DFT results

Compound & Space group & Theory & Result \\
\hline
Mn$_{6}$O$_{11}$F & Amm2, orthorhombic & r²SCAN+U & saturation magnetic polarisation J$_{s}$ 0.88 T; spin polarization of the density of states at the Fermi level 100 % \\
RuCrVSi & F$\bar{4}$3m, cubic & DFT (r2SCAN) & saturation magnetic polarisation J$_{s}$ 0.23 T; spin polarization of the density of states at the Fermi level -99 % \\
Fe$_{7}$Sb$_{10}$O$_{18}$Br$_{8}$ & P$\bar{1}$, triclinic & r²SCAN+U+rVV10 & saturation magnetic polarisation J$_{s}$ 0.17 T \\
SrCrP$_{2}$O$_{8}$ & P$\bar{1}$, triclinic & r²SCAN+U & saturation magnetic polarisation J$_{s}$ 0.15 T \\
CoPt6Al & P4/mmm & DFT (r2SCAN) & saturation magnetic polarisation J$_{s}$ 0.35 T; spin polarization of the density of states at the Fermi level 3 % \\
Nb3VTe6 & P6322 & r²SCAN+rVV10 & saturation magnetic polarisation J$_{s}$ 0.098 T; spin polarization of the density of states at the Fermi level 63 % \\
Ta$_{6}$BaCs$_{2}$O$_{3}$Br$_{15}$ & P$\bar{3}$1c, trigonal & r²SCAN+rVV10 & saturation magnetic polarisation J$_{s}$ 0.016 T; spin polarization of the density of states at the Fermi level -100 % \\
Rb2NpO2Cl4 & C2/m & r²SCAN+U & saturation magnetic polarisation J$_{s}$ 0.048 T \\
Ni3(P2O7)2 & P21/c & r²SCAN+U & saturation magnetic polarisation J$_{s}$ 0.20 T; spin polarization of the density of states at the Fermi level 100 % \\
IrFeTiHf & F$\bar{4}$3m, cubic & DFT (r2SCAN) & saturation magnetic polarisation J$_{s}$ 0.19 T; spin polarization of the density of states at the Fermi level 56 % \\
UAg$_{2}$Ba$_{2}$S$_{5}$ & C2/m, monoclinic & r²SCAN+rVV10 & saturation magnetic polarisation J$_{s}$ 0.093 T \\
PaLiRbCl$_{6}$ & P$\bar{3}$1c, trigonal & r²SCAN+rVV10 & saturation magnetic polarisation J$_{s}$ 0.041 T \\
Ga$_{4}$MnO$_{8}$ & C2/m, monoclinic & r²SCAN+U & saturation magnetic polarisation J$_{s}$ 0.25 T \\
Mn$_{2}$MgNa$_{2}$O$_{6}$ & C2/m, monoclinic & r²SCAN+U & saturation magnetic polarisation J$_{s}$ 0.59 T \\
ZnCo$_{8}$ & I4/mmm, tetragonal & DFT (r2SCAN) & saturation magnetic polarisation J$_{s}$ 1.67 T; spin polarization of the density of states at the Fermi level -61 % \\
FeCoSe$_{4}$ & P2$_{1}$/c, monoclinic & DFT (r2SCAN) & saturation magnetic polarisation J$_{s}$ 0.12 T; spin polarization of the density of states at the Fermi level 96 % \\